First-principles data

We ran optB86b-vdW on r2SCAN geometries on the point defect Na_Ti in TiAlN₂ (space group I4₁/amd, no. 141) (an ordered alloy) (remark: not checked against measurements) and found that its Na impurity formation energy, referenced to bulk Na and bulk Ti is 2.87 eV.
When gaseous [CuF]2 (name: copper monofluoride dimer) is calculated with r2SCAN-D4//ωB97X-D3(BJ) (remark: the double hybrid and the other functionals disagree), the ionization energy without geometry relaxation is 9.22 eV.
When Cu diffusion along the Σ7 (321)[-111] symmetric tilt grain boundary in fcc Al is calculated with DFT-r2SCAN (remark: this method missed its lab check), the energy change on segregation from the lowest-energy site in bulk Al (negative if energetically favourable) is -0.44 eV.
We ran LAK + Boltzmann transport with a constant mean free path on Ba2Cd3Bi4 (space group Cmce) (r2SCAN structure, axes a < c < b) (remark: not checked against measurements; without dispersion, so weakly bound layers or chains may lie too far apart) and found that its orbital MR (B ⊥ I, Bλ = 100 T nm, three-axis average) is 3.7 %, its orbital MR (B ⊥ I, Bλ = 1000 T nm, three-axis average) is 93 %, its longitudinal Lorentz-force magnetoresistance Δρ/ρ0 (three-axis mean, B × mean free path = 100 T nm) is 2.1 % and its longitudinal Lorentz-force magnetoresistance Δρ/ρ0 (three-axis mean, B × mean free path = 1000 T nm) is 35 %.
When the gas-phase oxidative addition Ru(C2H5)Cp(CO) + CH3OH → RuH(C2H5)(CH3O)Cp(CO) is calculated with r2SCAN-D4//ωB97X-D3(BJ) (remark: the same calculation in ωB97M-V missed its lab check on activation energies), the H(TS) − H(separated reactants) at 298 K on the singlet (S = 0) surface is 59.3 kJ mol⁻¹.
When the aqueous equilibrium [Pt(OH)4(H2O)2] ⇌ [Pt(OH)5(H2O)]⁻ + H⁺ is calculated with PBE0-D3(BJ)/SMD//B3LYP-D4 with no outer waters and a literature proton hydration energy (remark: the same calculation in ωB97M-V/SMD missed its lab check; the method's mean absolute error on like measurements is 4.1 log units), the acid ionization constant (pK_a) at 25 °C is 6.3.
We ran DFT-PBEsol on the Ruddlesden-Popper phase Ca₃Ti₂O₇ ((001) film at +2% biaxial strain, space group Cmc21, the ideal Ruddlesden-Popper cell's axes a ≤ b) (remark: the same calculation in PBEsol on the r2SCAN+rVV10 structure missed its lab check) and found that its ε∞ along a is 5.22, its ε∞ (E ∥ b) is 5.22 and its optical dielectric constant along the c axis is 5.13.
When the RhCl(CO)₂ + B → Rh(CO)₂ + BCl reaction with all species adsorbed on Rh(211) is calculated with r2SCAN+rVV10//rev-vdW-DF2 (remark: the same calculation in rev-vdW-DF2 missed its lab check; a lower path, on which other bonds change too, may exist; the barrier may be too low, as DFT didn't follow the whole path; the slab's lower magnetic state isn't used), the energy barrier measured from the isolated adsorbed reactants is 1.45 eV.
We ran transition-state theory on optB88-vdW//r2SCAN+rVV10 on butyltrihydroxysilane adsorbed on clean Ru(0001) surface (1.01 nm² cell, gas at 10 Pa) (remark: not checked against measurements) and found that its common logarithm of the fraction of sites occupied by the intact molecule at equilibrium at 250 °C, disregarding reactions is -1.6.
When a single gas-phase pair of neutral Be and La atoms (lowest electronic state found) is calculated with scalar-relativistic r2SCAN, the gap from the lowest to the next electron configuration found with the atoms 1.8 Å apart is 0.17 eV, the gap from the lowest to the next electron configuration found with the atoms 2 Å apart is 0.10 eV, the gap from the lowest to the next electron configuration found with the atoms 2.2 Å apart is 0.30 eV and the gap from the lowest to the next electron configuration found with the atoms 2.4 Å apart is 0.29 eV.
When the gas-phase reaction ZrCp(NEt2)3 → ZrCp(NEt2)2 + NEt2 is calculated with r2SCAN-D4//PBE0-D3(BJ) (remark: not checked against measurements), the BDE at 298 K is 312.4 kJ mol⁻¹.
When the reactant complex (RC) for the ligand-exchange reaction IrF₆ + BH₃ → IrHF₅ + BH₂F in the gas phase (quartet) is calculated with ωB97M-V//ωB97X-D3(BJ) (remark: not checked against measurements; strong spin-orbit coupling is left out), the 298 K enthalpy referenced to the isolated reactants is -99.9 kJ mol⁻¹.
We ran CCSD(T)//ωB97X-D3(BJ) on the vapor-phase oxidative insertion of the acetylacetonate complex Ir(acac) into HCl yielding IrH(acac)Cl (acac: acetylacetonate) (remark: the same calculation in ωB97M-V missed its lab check on transition metals' reaction enthalpies) and found that its ΔrH(298 K) is -267.3 kJ mol⁻¹.
When nonstoichiometric perovskite BaTiO₃ missing 1 Ba and 1 O per 8-formula-unit supercell (lowest arrangement found, stress-free, space group Cm, pseudocubic axes a ≤ b ≤ c) is calculated with r2SCAN+rVV10 (remark: not checked against measurements; the cell is polar, so this may be a frozen ferroelectric's response; includes local shifts around the defects), the point-charge polarization with formal ionic charges is 18.3 μC/cm2.
When Si(nPr)(OMe)3 adsorbed on Si(100)-(2×1), with one H on each dimer atom (coverage 0.42 per nm², intact) is calculated with r2SCAN+rVV10, the substrate deformation energy E_def,sub is 0.01 eV, the adsorbate contribution to the deformation energy is 0.02 eV, the interaction energy (E_int) of the distorted fragments, adsorbate and surface is -0.50 eV and the change in nonlocal dispersion energy on adsorption is -0.39 eV.
We ran B2GP-PLYP-D3(BJ)//ωB97X-D3(BJ) on the gas-phase dissociation RuMe(CO)2 → Ru(CO)2 + CH3 (remark: not checked against measurements) and found that its bond dissociation energy D_0 is 1.97 eV.
We ran r2SCAN + Boltzmann transport with a constant mean free path on LuRh₃B₂ (space group P6/mmm, no. 191) (r2SCAN structure) (remark: not checked against measurements) and found that its orbital MR (B ⊥ I, Bλ = 100 T nm, three-axis average) is 1.5 %, its orbital MR (B ⊥ I, Bλ = 1000 T nm, three-axis average) is 48 %, its longitudinal Lorentz-force magnetoresistance Δρ/ρ0 (three-axis mean, B × mean free path = 100 T nm) is 0.72 % and its longitudinal Lorentz-force magnetoresistance Δρ/ρ0 (three-axis mean, B × mean free path = 1000 T nm) is 15 %.
When the encounter complex in the gas-phase addition reaction of MoO₂I₂ with NH₃ yielding MoO(NH₂)(OH)I₂ (singlet) is calculated with PBE0-D3(BJ)//ωB97X-D3(BJ) (remark: not checked against measurements), the 298 K enthalpy referenced to the isolated reactants is -60.4 kJ mol⁻¹.
We ran PBE0-D3(BJ)//ωB97X-D3(BJ) on the gas-phase dissociative electron attachment e⁻ + Zn(OtBu)2 → Zn(OtBu)⁻ + OtBu (remark: not checked against measurements) and found that its 0 K thermochemical threshold energy is 1.91 eV.
When an In atom (bonded to 5 O at 2.08 to 2.21 Å) in amorphous In-Zn-O with In:Zn = 2:1 (defect-free, quenched sample 1) is calculated with DFT-r2SCAN (remark: such values missed their lab check, which had only other elements; a learned potential made the glass), the ¹¹⁵In quadrupolar coupling constant C_Q is 279 MHz and the EFG asymmetry parameter η is 0.83.
When an isolated W adatom on Pd(111) is calculated with transition-state theory on RPBE with PBEsol's prefactor (remark: the same calculation in r2SCAN+rVV10 missed its lab check on barriers; the program warned about an electronic state; the slab's magnetism may be an artefact), the hopping rate per path in the easiest direction at 25 °C is 4.5e+10 s⁻¹ and the hopping rate per path in the easiest direction at 100 °C is 1e+11 s⁻¹.
When gaseous Co(EtCp)⁺ (quartet, cation of: (ethylcyclopentadienyl)cobalt) is calculated with PBE0-D3(BJ)//ωB97X-D3(BJ) (remark: the doublet is spin-contaminated, so the true gap may differ much), the doublet–quartet electronic energy gap (ED − EQ) is 0.36 eV.
When CH3NCH2 adsorbed on Ir(111) is calculated with detailed balance with unit sticking on r2SCAN+rVV10//rev-vdW-DF2 (remark: the same calculation in rev-vdW-DF2 missed its lab check on binding energies), the desorption rate constant at 200 °C, log10(k/s⁻¹) is -5.0, the desorption rate constant at 300 °C, log10(k/s⁻¹) is -0.9 and the desorption rate constant at 400 °C, log10(k/s⁻¹) is 1.9.
When the point defect Oᵢ in c-In₂O₃ (in its lowest form at each charge) is calculated with DFT-r2SCAN (remark: the supercell may bias an open shell's anisotropy; not checked against measurements), the P_min (q = +1, EF at VBM), lowest principal value of the elastic dipole tensor Pij (P > 0 for expansion) is 6.9 eV, the elastic dipole P_mid (intermediate eigenvalue, positive for outward expansion of the crystal), charge +1, EF = VBM is 8.8 eV and the highest elastic dipole principal value for the defect with charge +1, Fermi level at the top of the valence band (expansion positive) is 13.9 eV.
When hydrogen interstitial close to the amorphous Al₂O₃/amorphous InGa₃Zn₂O₈ interface (0.1 Å into the amorphous InGa3Zn2O8 from interface 2, bonded to 1 O at charge +1, bonded to 1 Ga + 1 In at charge -1) is calculated with DFT-r2SCAN (remark: one site in one model; one charge is only metastable; includes a wider rearrangement of the stack; the same calculation in HSE06 missed its lab check), the thermodynamic transition level ε(+1/-1) relative to the valence band maximum of amorphous InGa₃Zn₂O₈ is 2.83 eV.
We ran DFT-r2SCAN on Ga on Hf's site next to Si on Hf's site in HfZrO4 (space group Pc) (polar orthorhombic phase, Hf and Zr in alternate (001) planes, charge -1) (remark: such values missed their lab check, which had only other elements) and found that its initial-state chemical shift of the zirconium 3d binding energy for one atom 3.0 Å from the centre of the defect, referenced to the perfect lattice is -0.02 eV and its initial-state chemical shift of the hafnium 4f binding energy for one atom 5.9 Å from the centre of the defect, referenced to the perfect lattice is -0.45 eV.
When the RhF + Cl⁺ + 2e⁻ channel in the electron ionization of gas-phase RhFCl is calculated with r2SCAN-D4//ωB97X-D3(BJ) (remark: not checked against measurements; an electronic state is unsure), the 0 K thermochemical threshold energy is 16.79 eV.
We ran r2SCAN on HSE06 geometries on the point defect V_P in zinc-blende InP (space group F-43m, no. 216) (charge +2, spin 1/2, about C3v symmetry, nucleus: P with 4 In at 2.51 to 2.59 Å, 2.51 Å from the atom with the most spin, mean of 3 alike) (remark: this charge is never the stable one) and found that its N↑ − N↓ in the atom's Voronoi cell is 0.021 electrons.
When S substituting for Ni at the metastable form of the coincidence interface of NiAl(110) with N-terminated wurtzite AlN(000-1) (one solute atom per 0.93 nm², matched at 8:11 surface cells, rotated by 12.4°, AlN strained by 3.7% and -2.7%) is calculated with DFT-PBEsol (remark: not checked against measurements; an idealized interface, with no sites tried inside the AlN; the clean interface may be only metastable; a lower, rearranged form isn't counted), the ΔE_seg for the lowest-energy segregation site, bulk NiAl substitutional reference (negative = attractive) is -2.43 eV.
We ran B3LYP-D4/C-PCM with 12 explicit outer waters on the aqueous [MnF₃(H₂O)₃]⁻ ion (octahedral, sextet) and found that its mean Mn–F bond distance is 2.091 angstrom, its average manganese–water bond length is 2.316 angstrom, its no. of H-bonds donated to outer H₂O is 6 and its total number of HBs accepted from the outer solvating waters is 8.
When an O atom (bonded to 3 In; 3.61 Å from the defect) at an O vacancy holding one H (charge +1; as H on metal; the missing O was bonded to 4 In; nearest metals In at 2.0 Å, In at 2.1 Å, In at 2.2 Å, In at 2.8 Å and In at 3.7 Å) in amorphous In-Ga-Zn oxide (In:Ga:Zn = 4:1:1) is calculated with LAK on r2SCAN geometries (remark: such values missed their lab check; a learned potential made the glass), the ¹⁷O quadrupole coupling constant (C_Q) is 4.47 MHz.
When the reaction C4H12NOSi* + H2 → C4H13NOSi + H* at a full inhibitor layer of bis(dimethylamino)dimethylsilane (bound by SiMe2(NMe2)2 + H* → SiC4H12N* + C2H7N; 3.1 per nm²) on amorphous Ta2O5 with 4.7 OH per nm² (1.27 nm² cell) is calculated with r2SCAN+rVV10 (remark: an unconfirmed saddle; one patch of a glass that a learned potential made; the slab has a lower form), the dTS(H–O) of the bond formed in the reaction is 0.98 angstrom, the dTS(H–Ta) of the bond formed in the reaction is 2.40 angstrom, the H-H distance at the transition state, for a bond that the reaction breaks is 1.44 angstrom, the shorter of the two scissile oxygen–tantalum bond distances at the transition state is 2.33 angstrom, the longer of the two scissile O–Ta bond lengths in the TS geometry is 3.49 angstrom and the minimum possible magnitude of the transition state's imaginary frequency is 156 cm⁻¹.